LiInTe2 (P3m1)
functional: PET-OMat-S (machine-learned potential)
GH: 8.84 GPa
isotropic Young's modulus in the Voigt–Reuss–Hill (VRH) scheme: 23.23 GPa
second-order elastic constant C11: 42.37 GPa
second-order elastic constant C12: 22.28 GPa
second-order elastic constant C13: 8.94 GPa
second-order elastic constant C33: 29.40 GPa

NbWSe3Te (P3m1), neutral Nb-on-Te antisite defect, supercell of 24 atoms
functional: PBE+D3(BJ)
density of states within about 0.4 eV of the Fermi energy: 0.302 states/eV per atom

Hf4AgCu (C2/m)
functional: PET-MAD-S 1.6 (machine-learned potential)
lowest q = 0 optical phonon frequency ν_opt (minus sign if imaginary): 26.10 1/cm

rhombohedral Ca3SiO5 (R3m), As atom occupying an O lattice site (site 1 of 9), 1-in-15 replacement
functional: optB88-vdW
net μ_spin per cell: 1 Bohr magnetons
largest atomic spin magnetic moment: 0.345 Bohr magnetons

TaGa2Al (100) surface (I-4m2), 5.7 Å thick film
functional: PBEsol
specific surface energy: 1.97 J/m²

rock salt MgSe (001) surface, 13.6 Å thick film
functional: revPBE
conduction band minimum below the vacuum level: 3.37 eV

Pb2TiSnO6 (Fm-3m)
functional: LDA
atomic volume: 12.6 Å3/atom

Ga4Se3S (P3m1), As atom occupying a S lattice site, 1-in-4 replacement
functional: r²SCAN+D3(BJ)
remark: doubtful
net μ_spin per cell: 0.222 Bohr magnetons
largest atomic spin magnetic moment: 0.031 Bohr magnetons

CaBiS2F (P4/nmm), sheet, 1-layer slab
functional: PBE+D3(BJ)
electron band mass: 0.11 m0

Ga3Al2Sb5 (11-20) surface (R3m), 6.6 Å thick film
functional: PBE
conduction band minimum below the vacuum level: 4.61 eV

ZrSSe (P3m1), neutral vacancy on the S sublattice, 27 atoms per supercell, pure elements as reference
functional: LDA
remark: doubtful: it includes the strain energy of another functional's geometry
E_f: 3.52 eV

NaAg3Li4S4 (P-43m)
functional: PET-OMAD-S (machine-learned potential)
speed of sound (shear waves, polycrystal): 2.070 km s⁻¹
Debye temperature from elastic constants: 266.5 K

Sb4S3Te3 (P-1)
functional: r²SCAN+rVV10
calculated highest occupied to lowest unoccupied eigenvalue gap: 0.116 eV

MoSeTe (R3m), sheet, 2-layer
functional: rVV10
remark: doubtful
ionisation energy: 5.49 eV

ZrSi2-type HfSi2 (001) surface, 5.5 Å thick film
functional: PBEsol
specific surface energy: 1.86 J/m²

Sn3SSe5 (P31m)
functional: LDA
remark: doubtful: it includes the strain energy of another functional's geometry
formation energy per atom: -0.36 eV/atom

ScVNO (11-20) surface (R3m), 6.0 Å thick film
functional: PBEsol
remark: doubtful
density of states within about 0.2 eV of the Fermi energy: 0.696 states/eV per atom

ZnIn2Te2Se2 (Fmm2)
functional: PBE+D3(BJ)
calculated E_gap: 0.42 eV

LiAgSnAs2 (P-4m2)
functional: PBE
unit-cell edge length a: 4.440 Å
cell parameter along the c axis: 6.018 Å
ρ: 5.365 g/cm^3
mean NN distance: 2.673 Å
mean bond length at the As site for 6-fold coordination: 2.700 Å

YGaAlN3 (Cm), Zn atom occupying an Al lattice site, 1-in-6 replacement
functional: HSEsol
calculated largest eigenvalue gap in the neighborhood of the Fermi level: 2.797 eV
calculated highest occupied to lowest unoccupied eigenvalue gap: 0.431 eV
net μ_spin per cell: 1 Bohr magnetons
largest atomic spin magnetic moment: 0.379 Bohr magnetons

Ti2HfCN2 (Imm2), neutral vacancy on the N sublattice (site 2 of 2), 30 atoms per supercell, pure elements as reference
functional: r²SCAN
E_f: 3.17 eV

ZnS (11-20) surface (R3m), 7.7 Å thick film
functional: PBE
ionisation energy: 6.17 eV
expt.: ZnS (phase not stated): ionisation energy 7.5 eV (photothreshold)

TiNbGe2 (Cmmm), (010) surface, 7.0 Å film
functional: r²SCAN
remark: doubtful: it includes the strain energy of another functional's geometry
specific surface energy: 1.11 J/m²

Mg4AsBr3Cl2 (P31m), Te atom occupying a Br lattice site, 1-in-9 replacement
functional: PBEsol+D3(BJ)
calculated largest eigenvalue gap in the neighborhood of the Fermi level: 1.370 eV
calculated highest occupied to lowest unoccupied eigenvalue gap: 0.115 eV

Tl, (0001) film, thickness ~14 Å, Al replacing the outermost Tl atoms
functional: PBE
density of states within about 0.2 eV of the Fermi energy: 0.480 states/eV per atom

FeNiTlS2 (I-4m2)
functional: PBEsol
remark: not the ground state
unit-cell edge length a: 3.683 Å
cell parameter along the c axis: 12.76 Å
ρ: 7.351 g/cm^3
mean NN distance: 2.420 Å
closest atom–atom distance: 2.208 Å

MgHfTiO5 (001) surface (C2/m), 10.1 Å thick film
functional: r²SCAN
conduction band minimum below the vacuum level: 3.72 eV

Hf7TaC5 (Cm)
functional: MACE-MPA-0 (machine-learned potential)
formation energy per atom: -0.79 eV/atom

β-Si3N4
functional: PBEsol
unit-cell edge length a: 7.628 Å
cell parameter along the c axis: 2.911 Å
expt.: a = 7.61, c = 2.91 Å (β)

BiSbTe3, neutral Bi-on-Te antisite (next to 2 Bi and 1 Sb) in a sheet, 20-atom cell, from the pure elements
functional: SCAN
remark: doubtful: it includes the strain energy of another functional's geometry
E_f: 1.11 eV

Mo4SSe3Te4 (P3m1), As atom occupying a Te lattice site (site 4 of 4), 1-in-12 replacement
functional: r²SCAN
remark: doubtful: it includes the strain energy of another functional's geometry
ΔE_sub: 0.58 eV

TiIrSi2 (010) surface (Pmc21), 9.3 Å thick film
functional: PBE
calculated E_gap: 0.00 eV